1. a-InGaZnO4 (cooling rate 3 K/ps), O atom (neighbours Ga at 1.82 Å (which has 4 O), Zn at 2.04 Å (4 O), In at 2.14 Å (6 O), Zn at 2.24 Å (4 O)), defect-free quenched configuration #3, spectral broadening 1 eV, measured ZnO peak used as the energy calibration standard: r²SCAN with half a core hole (remark: such values missed their lab check; a learned potential made the glass) E_onset (O K-edge, σ = 0.25 Mb) 532.42 eV, absorption-weighted mean photon energy ⟨E⟩ at the O K edge from 528 to 548 eV 538.89 eV, E_peak (O K-edge XAS, peak 1 of 2) 534.8 eV, energy of the 2nd of 2 maxima in the oxygen K-edge X-ray absorption spectrum 543.3 eV
2. amorphous oxide of In and Ga in the atomic ratio 1:1, O atom (neighbours Ga at 1.87 Å (which has 4 O), Ga at 1.91 Å (6 O), In at 2.06 Å (6 O)), defect-free quenched configuration #3, spectral broadening 1 eV, measured ZnO peak used as the energy calibration standard: LAK with a full core hole on r²SCAN geometries (remark: such values missed their lab check; a learned potential made the glass) E_onset (O K-edge, σ = 0.25 Mb) 532.13 eV, absorption-weighted mean photon energy ⟨E⟩ at the O K edge from 528 to 548 eV 539.08 eV, E_peak (O K-edge XAS, peak 1 of 3) 535.1 eV, energy of the 2nd of 3 maxima in the oxygen K-edge X-ray absorption spectrum 539.3 eV, O K-edge XANES peak position (peak 3 of 3) 542.7 eV
3. amorphous In-Ga-Zn oxide (In:Ga:Zn = 10:1:1), O atom (neighbours Zn at 1.99 Å (which has 4 O), In at 2.17 Å (5 O), In at 2.28 Å (6 O), In at 2.38 Å (6 O); 2.6 Å from the defect) at an O vacancy (charge +2; the missing O was bonded to 3 In; nearest metals In at 2.4 Å, In at 2.6 Å, In at 2.9 Å, In at 2.9 Å and Zn at 3.2 Å), 1 eV broadening, energy scale calibrated to ZnO's measured peak: r²SCAN with a full core hole (remark: such values missed their lab check; a learned potential made the glass) E_onset (O K-edge, σ = 0.25 Mb) 531.20 eV, absorption-weighted mean photon energy ⟨E⟩ at the O K edge from 528 to 548 eV 537.74 eV, E_peak (O K-edge XAS, peak 1 of 2) 532.7 eV, energy of the 2nd of 2 maxima in the oxygen K-edge X-ray absorption spectrum 539.0 eV
4. amorphous In-Ga-Zn oxide (In:Ga:Zn = 3:1:1), O atom (neighbours Ga at 1.95 Å (which has 5 O), In at 2.12 Å (6 O), In at 2.18 Å (6 O), In at 2.18 Å (6 O)), defect-free, quenched sample 3, 1 eV broadening, energy scale calibrated to ZnO's measured peak: LAK with a full core hole on r²SCAN geometries (remark: such values missed their lab check; a learned potential made the glass) E_onset (O K-edge, σ = 0.25 Mb) 532.32 eV, absorption-weighted mean photon energy ⟨E⟩ at the O K edge from 528 to 548 eV 538.72 eV, E_peak (O K-edge XAS, peak 1 of 2) 534.1 eV, energy of the 2nd of 2 maxima in the oxygen K-edge X-ray absorption spectrum 539.3 eV